Simulation summary

[r2SCAN] ZrTiRu2Te2 (space group P-4m2): formation enthalpy = -0.74 eV/atom
[r²SCAN, for the best-conducting or the mean polarisation] Cu2In6O5Br5 (space group No. 71): lowest plasmon resonance energy (max-conductivity or avg. polarization) = 1.67 eV